Calculated properties

We ran a fit to the RPA's screening (on r2SCAN's bands) on Rb2MgZn2Si2H10 (space group C2/c) and found that its range-separation parameter μ is 1.14 Å⁻¹.

When Ca2WTeO8 (space group P2/c) is calculated with a fit to the RPA's screening (on r2SCAN's bands), the range-separation parameter μ is 1.39 Å⁻¹.

When Cu3PS4 (space group Pmn21) is calculated with a fit to the RPA's screening (on r2SCAN's bands), the range-separation parameter μ is 1.32 Å⁻¹.

When Si3CO4 (space group Cmcm) is calculated with a fit to the RPA's screening (on r2SCAN's bands), the range-separation parameter μ is 1.38 Å⁻¹.

We ran a fit to the RPA's screening (on r2SCAN's bands) on K3BaSrBi3S8 (space group R-3m) and found that its range-separation parameter μ is 1.20 Å⁻¹.

When KBiTe2 (space group Fd-3m) is calculated with a fit to the RPA's screening (on r2SCAN's bands), the range-separation parameter μ is 1.11 Å⁻¹.

We ran a fit to the RPA's screening (on r2SCAN's bands) on K6Li4Ba5Mg5H30 (space group R3m) and found that its range-separation parameter μ is 1.19 Å⁻¹.

When CsAgHfSe3 (space group Cmcm) is calculated with a fit to the RPA's screening (on r2SCAN's bands), the range-separation parameter μ is 1.23 Å⁻¹.